First-principles data

At the r2SCAN meta-GGA level, the (211) surface of Nd5NSe4 (P21/m) (remark: on (211), N next to Nd, H to N and Nd) shows a r2SCAN E<sub>act</sub> for NH<sub>3</sub>_ads dissociation of 0.49 eV and an E<sub>TS</sub>(NH<sub>3</sub> dissociation, r²SCAN) of -0.34 eV.
At the r2SCAN+rVV10 level, CsAgTe(02-21) (R-3, No. 148) (remark: perhaps lowered by a distortion) shows a specific surface energy of 0.28 J m-2.
According to r2SCAN+rVV10, a neutral missing N atom in CaBiN (Pbcm, No. 57) (N-rich limit) has an E<sub>f</sub> of 0.77 eV.
According to HSE06 hybrid DFT, PtGe<sub>2</sub>Te<sub>2</sub>I<sub>2</sub>Cl<sub>2</sub> (P-3m1, No. 164) has a computed E<sub>gap</sub> of 1.08 eV.
According to r2SCAN meta-GGA, LaSnGe(151) (Cmcm, No. 63) (remark: perhaps lowered by a distortion) has a specific surface energy of 0.68 J m-2.
According to r2SCAN meta-GGA, Fe<sub>3</sub>Co<sub>2</sub>B<sub>3</sub> (I-42m, No. 121) has a ΔE<sub>f</sub> of -0.16 eV/atom.
At the r2SCAN+rVV10 level, RaIn2Te4 (Cccm) shows a magnetization M of 0.00 μB per atom.
At the r2SCAN meta-GGA level, Ba<sub>3</sub>LaH<sub>9</sub> (P3m1, No. 156) shows a ΔE<sub>f</sub> of -0.62 eV/atom.
At the G₀W₀@r2SCAN level, K<sub>3</sub>SrTeBr<sub>3</sub> (P4/mmm, No. 123) shows a computed QP gap at the G0W0 level of 4.32 eV.
According to r2SCAN meta-GGA, NaFe<sub>12</sub>Sb<sub>6</sub> (P-31m, No. 162) has a Wulff-averaged surface energy of 0.74 J m-2, a percentage area of the main crystallographic form in the equilibrium habit of 57 %, a flatness of the equilibrium crystal shape of 1, an elongation of the Wulff shape of 1.55, a particle sphericity from the Wulff construction of 0.88 and a nanoparticle formation energy (size 5 nm) of 0.111 eV/atom.
According to r2SCAN meta-GGA, wurtzite BSb has a magnetization M of 0.00 μB per atom.
At the r2SCAN meta-GGA level, Ru<sub>3</sub>Pt (Pmma, No. 51) shows a G of 145 GPa and a Young's modulus E of 377 GPa.
According to r2SCAN meta-GGA, Ca<sub>27</sub>SiC<sub>26</sub>Se<sub>9</sub>(11-20) (P3m1, No. 156) has an E<sub>vac</sub> − E<sub>VBM</sub> of 2.97 eV.
According to r2SCAN meta-GGA, TiSi2 (I41/amd) has a ρ<sub>calc</sub> of 4.07 g/cm3, an E<sub>compound</sub> − E<sub>competing</sub> phases of -16 meV atom⁻¹, a cohesive energy (E<sub>coh</sub>) of 5.22 eV/atom and a density of states at the Fermi level of 0.28 per eV per atom. As measured, TiSi2 (C54, Fddd) has a density of 4.04 g/cm³.
According to r2SCAN meta-GGA, LaTaON<sub>2</sub>(001) (Pna2<sub>1</sub>, No. 33) (remark: may be polar) has a specific surface energy of 1.58 J m-2.
At the r2SCAN meta-GGA level, TaPt<sub>4</sub>Zn<sub>3</sub> (P4/mmm, No. 123) shows a cell volume per atom of 14.7 Å3/atom.